First-principles data

| Formula | System | Theory | Remark | Result |
|---|---|---|---|---|
| amorphous Ta2O5 with 4.7 OH per nm² | C atom (in C8H20N2OTa; bonded to 3 H and C; C-C 1.53 Å; one of 4 alike) of the adsorbed product of the step O-Ta(NtBu)(NEt2)2* + H2O → O-Ta(NtBu)(NEt2)(OH)* + HNEt2 (earlier: Ta(NtBu)(NEt2)3 binds at O-H and loses NEt2 as HNEt2), coverage 0.79 per nm² | r²SCAN ΔSCF on r²SCAN+rVV10 geometries | not checked against measurements; one small patch, and a learned potential made the glass; the surface is metastable, as it has a lower form; the product may have lower forms | core-level C 1s binding-energy shift (relative to C bonded to 3 H and C in gaseous Ta(NtBu)(NEt2)3, C-C 1.53 Å) -0.78 eV; initial-state part of the C 1s shift (relative to C bonded to 3 H and C in gaseous Ta(NtBu)(NEt2)3, C-C 1.53 Å) 0.21 eV; final-state (screening) part of the C 1s shift (relative to C bonded to 3 H and C in gaseous Ta(NtBu)(NEt2)3, C-C 1.53 Å) -0.99 eV |
| HfSiO₄-on-silicon system with (001) substrate orientation | O atom (bonded to 2 Si at 1.68 to 1.78 Å and 1 Hf at 2.50 Å; 1.8 Å from the defect's centre; 0.3 Å into the amorphous HfSiO4 from the interface) at a Si dangling bond (backed by two Si and one O) (charge -1; 0.3 Å into the Si from the interface) in a stack | PBEsol ΔSCF on HSE06 geometries | atoms' shifts narrowly missed their lab check; one small model of the interface | defect-induced shift in the O 1s binding energy of the same atom -0.50 eV; initial-state term of ΔEB(O 1s) relative to the same atom in the defect-free model -0.25 eV; contribution of final-state screening to the oxygen 1s XPS shift compared with the same atom without the defect -0.25 eV |
| As vacancy near the interface of pseudomorphic In₀.₅Ga₀.₅As on InP(001) | 3.7 Å deep in In₀.₅Ga₀.₅As from interface 1, site coordinated by 2 Ga and 2 In | HSE | one site in one model | integrated spin density in charge state -1 0.00 Bohr magnetons; smallest Ga-In spacing across the vacancy for defect charge -1 2.84 Å |
| interstitial H in amorphous In-Sn-Zn oxide (In:Sn:Zn = 1:1:1) | charge 0, with H bonded to Zn at 1.75 Å, Zn at 1.76 Å, In at 2.10 Å, and 2.22 Å from the nearest O | r²SCAN | a learned potential made the glass | net charge on H by Bader partitioning -0.37 e |